Calculated properties

Formula & Space group & System & Method & Remark & Result \\
\hline
bimolecular gas-phase exchange AlH(CH$_3$)$_2$ + SiH(CH$_3$)$_3$ → AlH$_2$(CH$_3$) + Si(CH$_3$)$_4$ & - & - & CCSD(T)//ωB97X-D3(BJ) & not checked against measurements & reaction enthalpy ΔH$_r$ (298 K) -2.1 kJ mol⁻¹ \\
amorphous In-Ga-Zn oxide (In:Ga:Zn = 2:3:1) & - & O atom (neighbours Ga at 1.89 Å (which has 3 O), Zn at 1.99 Å (4 O), Zn at 2.01 Å (4 O), Zn at 2.20 Å (5 O); 3.11 Å from the defect) at an O vacancy (charge +1; the missing O was bonded to 1 In and 2 Ga; nearest metals In at 1.4 Å, Ga at 2.0 Å, Ga at 2.4 Å, In at 3.3 Å and Zn at 3.5 Å) & HSE06 on r2SCAN geometries & not checked against measurements; a learned potential made the glass; this form is never the stable one in HSE06 & ¹⁷O isotropic hyperfine coupling constant -36.9 MHz; smallest-magnitude principal value of the ¹⁷O hyperfine tensor -26.3 MHz; intermediate-magnitude ¹⁷O A-tensor principal component -26.7 MHz; largest-magnitude principal value of the ¹⁷O hyperfine tensor -57.7 MHz \\
α-cristobalite SiO2(101) with 4.9 single silanols per nm² & - & band of the O-H stretch of OH bonded to Si (one mode per cell) at the reacting site before the step Zr-O-H* + HfCl4 → Zr-O-HfCl3* + HCl (earlier: ZrCl4 binds at O-H and loses Cl as HCl, then H2O replaces the grafted group's Cl with OH, releasing HCl (three times)), 1.6 nm² cell & rev-vdW-DF2 & not checked against measurements & I$_{IR}$ per cell (E ⊥ surface) 6.2 km/mol \\
bare ($\bar{1}$11) surface of monoclinic ZrO$_2$ & - & surface O atom (bonded to 2 Zr, and to W of the adsorbate; 0.2 Å above the adsorbate-free surface's top heavy atom) beside reacted WCl6 (split into Cl5W (on O and Zr) and Cl (on Zr)), coverage 0.75 per nm² & r2SCAN on r2SCAN+rVV10 geometries & other products may be lower; less sure, as electrons probably drifted into a level that the hole pulls down & Bader charge of O with the core hole (hole charge included) -0.71 e \\
diffusion of the pair of substitutional Pt and a vacancy on Ni sites along the Σ5 (310)[001] symmetric tilt grain boundary in CsCl-type NiAl & - & - & RPBE & not checked against measurements; a lower path may exist & E$_m$ along [001] 1.51 eV \\
ZrC & #225 & Ni$_\text{C}$ defect & r2SCAN meta-GGA & - & partial charge on nickel from Bader analysis -1.21 e; atomic magnetic moment of nickel 0 μ_B; relaxation volume 8.7 Å3; minimum Ni-Zr distance 2.49 Å \\
Pt thermal ALD on Pt(111) with PtF$_6$ as the precursor and H$_2$ as the co-reactant & - & doses: 10 Pa for 2 s then 100 Pa for 10 s, with 5 s purges & a mean-field microkinetic model on rev-vdW-DF2 (worse than guessing on published processes) & this model missed its lab check; etching; that may be false, as this functional puts deposition too far uphill & net per-cycle Pt growth at 400 °C -0.90 atoms/nm² \\
Ru(0001) (clean) & - & band of the symmetric N-C stretch of CH3 bonded to N (one mode per cell) at the reacting site before the step NMe2* → NMe* + CH3* (earlier: NMe2 is adsorbed alone), 1.0 nm² cell & rev-vdW-DF2 & - & mean internuclear distance r of the bonds taking part in the stretch 1.469 Å \\
gas-phase reaction MoO2Br2 + Si(NH2)(OSiH3)3 → MoO(OSi(OSiH3)3)(NH2)Br2 & - & second reactant: a molecular model of an amino group on oxide; surface modeled: silicon oxynitride & transition-state theory with Eckart tunneling on PBE0-D3(BJ)//ωB97X-D3(BJ) & not checked against measurements; another of the model's groups binds in the highest saddle, which may lie too low & log₁₀[k$_∞$(100 °C)/(cm³ molec⁻¹ s⁻¹)] -20.1; log₁₀[k$_∞$(200 °C)/(cm³ molec⁻¹ s⁻¹)] -19.8; log₁₀[k$_∞$(300 °C)/(cm³ molec⁻¹ s⁻¹)] -19.6; log₁₀[k$_∞$(400 °C)/(cm³ molec⁻¹ s⁻¹)] -19.4 \\
Hf(NEtMe)4 adsorbed on bare bixbyite In2O3(111) & - & coverage 0.56 per nm², intact & rev-vdW-DF2//r2SCAN+rVV10 & not checked against measurements & E$_{slab}$+ads − E$_{slab}$ − E$_{ads}$,free -2.41 eV \\
a Ga vacancy near the interface of HfO2 on GaN(0001) & - & 6.1 Å into the GaN from interface 1, the Ga face, (0001), of GaN against HfO2, at a site bonded to 4 N, Fermi level at the VBM of GaN, against α-Ga & r2SCAN meta-GGA & one site in one model; not converged with the cell's size; an unsure charge correction; not checked against measurements & E$_f$ (q = -2) 9.51 eV; E$_f$ (q = -3) 10.68 eV \\
TaN & P-6m2 & Li migration by the vacancy mechanism, on Ta's site, paired with a vacancy of Ta & optB86b-vdW on r2SCAN geometries & not checked against measurements; a structure wasn't relaxed in its final electronic state; activation energies built on it missed their lab check & E$_m$ in the (001) plane 2.86 eV; upper-bound activation energy for migration in three dimensions 4.53 eV; peak energy of the highest impurity–vacancy exchange step, measured from the most strongly bound impurity–vacancy pair 0.53 eV \\
single Mg atom adsorbed on the pristine β-Mo$_2$N(001) surface & - & unreacted with the surface & r2SCAN+rVV10 & this method missed its lab check; the slab's magnetism may be an artefact & adatom binding energy E$_b$, free-atom reference (positive = bound) 1.86 eV \\
InGaZnO$_4$ & #10 & Vac$_\text{Zn}$–N$_\text{O}$ center, with its cations ordered, on the O site with 2 Ga + 2 Zn neighbours at a mean 1.99 Å, net spin 1 μB at charge +2 and 2 μB at charge +1, in a metastable form at charge +2 & r2SCAN meta-GGA & the same atoms are lower as another defect & offset ΔQ of the potential energy curve minima for charge states +2 and +1 5.03 amu^½ Å; ΔR$_{max}$ between charge states +2 and +1 0.37 Å \\
bare amorphous Al2O3 & - & etch step PF3(g) → F (on 1 Al) + PF2 (on 1 O) (PF3 breaking its P-F bond), 1.11 nm² cell & transition-state theory on RPBE//r2SCAN+rVV10 & not checked against measurements; one patch of a glass that a learned potential made & log10 of the reaction rate per free site in s⁻¹ from the gas phase at 1 Torr and 600 °C 1.5; log base 10 of the per-second reaction rate constant of the adsorbed species at 25 °C 10.9; log base 10 of the per-second reaction rate constant of the adsorbed species at 250 °C 11.6 \\
Cu (110) surface, no adsorbates & - & etch step CH3F(g) → CH3 (on 2 Cu) + F (on 2 Cu) (CH3F breaking its C-F bond), 1.08 nm² cell & RPBE//r2SCAN+rVV10 & not checked against measurements; its electronic state is in doubt & forward activation barrier starting from the adsorbed reactant 1.33 eV; E$_{TS}$ relative to the separated reactants 1.50 eV; energy barrier for the back reaction 1.80 eV; overall barrier (largest rise from any state to a later one) 1.50 eV \\